Computed values

1. gaseous HfCl2(OMe)2⁻, doublet, anion of: dichlorodimethoxohafnium: ωB97X-D3(BJ) vibrational zero-point energy 2.292 eV
2. gaseous Ru(chd)⁻, doublet, anion of: (1,3-cyclohexadiene)ruthenium: ωB97X-D3(BJ) vibrational zero-point energy 3.369 eV
3. gaseous Zr(OMe)⁺, triplet, cation of: methoxozirconium: ωB97X-D3(BJ) vibrational zero-point energy 1.139 eV, lowest harmonic vibrational wavenumber 174 cm^-1, maximum harmonic vibrational wavenumber 3192 cm^-1
4. gaseous YS, name: yttrium monosulfide: ωB97X-D3(BJ) vibrational zero-point energy 0.033 eV, vibrational frequency (harmonic) 531 cm^-1
5. gaseous CuF⁻, doublet, anion of: copper monofluoride: ωB97X-D3(BJ) vibrational zero-point energy 0.028 eV, vibrational frequency (harmonic) 445 cm^-1
6. gaseous SbCl2(SMe)⁺, doublet, cation of: dichloro(methanethiolato)antimony: ωB97X-D3(BJ) vibrational zero-point energy 1.113 eV, lowest harmonic vibrational wavenumber 40 cm^-1, maximum harmonic vibrational wavenumber 3193 cm^-1
7. gaseous TaCl3(OMe), name: trichloro(methoxo)tantalum: ωB97X-D3(BJ) vibrational zero-point energy 1.243 eV
8. gaseous Cu(NH2)2⁺, singlet, rearranged, cation of: diamidocopper: ωB97X-D3(BJ) vibrational zero-point energy 1.551 eV, lowest harmonic vibrational wavenumber 177 cm^-1, maximum harmonic vibrational wavenumber 3612 cm^-1
9. gaseous GeMe3(acac)⁻, doublet, anion of: (acetylacetonato)trimethylgermane: ωB97X-D3(BJ) (remark: the ion is at best metastable) vibrational zero-point energy 5.977 eV
10. gaseous GaHI⁺, singlet, cation of: hydridoiodogallium: ωB97X-D3(BJ) vibrational zero-point energy 0.210 eV
11. gaseous RhMe(CO)2, name: dicarbonyl(methyl)rhodium: ωB97X-D3(BJ) vibrational zero-point energy 1.406 eV
12. gaseous MoMe(CO)⁻, quintet, anion of: carbonyl(methyl)molybdenum: ωB97X-D3(BJ) (remark: a ground state's spin is unsure) vibrational zero-point energy 1.077 eV, lowest harmonic vibrational wavenumber 35 cm^-1, maximum harmonic vibrational wavenumber 3016 cm^-1
13. gaseous ZnEt(OiPr), name: ethyl(isopropoxo)zinc: ωB97X-D3(BJ) vibrational zero-point energy 4.443 eV
14. gaseous ScCl2(SMe)⁻, doublet, anion of: dichloro(methanethiolato)scandium: ωB97X-D3(BJ) vibrational zero-point energy 1.108 eV, lowest harmonic vibrational wavenumber 29 cm^-1, maximum harmonic vibrational wavenumber 3130 cm^-1
15. gaseous c-C6H12, name: cyclohexane: ωB97X-D3(BJ) vibrational zero-point energy 4.676 eV
16. gaseous PbF, name: lead monofluoride: ωB97X-D3(BJ) vibrational zero-point energy 0.033 eV, vibrational frequency (harmonic) 525 cm^-1
17. gaseous SiMe2(iPr), name: isopropyldimethylsilicon: ωB97X-D3(BJ) vibrational zero-point energy 4.575 eV
18. gaseous GeH2(NHMe2)⁻, doublet, in loosely held pieces, anion of: (dimethylamine)dihydridogermanium: ωB97X-D3(BJ) vibrational zero-point energy 2.843 eV
19. gaseous MoCp2(NH2)2⁻, doublet, anion of: diamidobis(cyclopentadienyl)molybdenum: ωB97X-D3(BJ) (remark: a ground state's spin is unsure) vibrational zero-point energy 5.941 eV
20. gaseous Sr(O2CH)2, name: bis(formato)strontium: ωB97X-D3(BJ) vibrational zero-point energy 1.255 eV
21. gaseous SnH2Et2⁺, doublet, cation of: diethyldihydridotin: ωB97X-D3(BJ) vibrational zero-point energy 3.866 eV
22. gaseous NbO(NH2)3⁺, doublet, cation of: triamidooxoniobium: ωB97X-D3(BJ) vibrational zero-point energy 2.150 eV
23. gaseous GaH(OH)⁺, singlet, cation of: hydrido(hydroxo)gallium: ωB97X-D3(BJ) vibrational zero-point energy 0.533 eV
24. gaseous RhMeCl2, name: dichloro(methyl)rhodium: ωB97X-D3(BJ) (remark: a ground state's spin is unsure) vibrational zero-point energy 1.053 eV, lowest harmonic vibrational wavenumber 43 cm^-1, maximum harmonic vibrational wavenumber 3232 cm^-1
25. gaseous FeCl(CO)2⁻, triplet, anion of: dicarbonylchloroiron: ωB97X-D3(BJ) vibrational zero-point energy 0.435 eV, lowest harmonic vibrational wavenumber 70 cm^-1, maximum harmonic vibrational wavenumber 2007 cm^-1
26. gaseous Ta(vinyl)F4, name: tetrafluoro(vinyl)tantalum: ωB97X-D3(BJ) vibrational zero-point energy 1.394 eV
27. gaseous Mn(MeCp)(CO)3⁺, doublet, cation of: tricarbonyl(methylcyclopentadienyl)manganese: ωB97X-D3(BJ) vibrational zero-point energy 3.797 eV
28. gaseous AlMe2(SiMe3)⁻, doublet, anion of: dimethyl(trimethylsilyl)aluminium: ωB97X-D3(BJ) vibrational zero-point energy 4.931 eV
29. gaseous AsF2⁺, singlet, cation of: arsenic difluoride: ωB97X-D3(BJ) vibrational zero-point energy 0.124 eV
30. gaseous 2-C4F6⁻, doublet, anion of: hexafluoro-2-butyne: ωB97X-D3(BJ) vibrational zero-point energy 0.996 eV
31. gaseous SiF2(NH2)2, name: diaminodifluorosilane: ωB97X-D3(BJ) vibrational zero-point energy 1.621 eV
32. gaseous RuI2(CO)⁻, doublet, anion of: carbonyldiiodoruthenium: ωB97X-D3(BJ) vibrational zero-point energy 0.259 eV, lowest harmonic vibrational wavenumber 49 cm^-1, maximum harmonic vibrational wavenumber 2004 cm^-1